* rutile-type GeO2(110) slab with 1.9 HF per nm² adsorbed on its originally bare surface, 1.07 nm² supercell: rev-vdW-DF2//r2SCAN+rVV10 (remark: sensitive to the slab's thickness) shift of the vacuum level from the unmodified surface (against the potential deep in the slab) -0.21 eV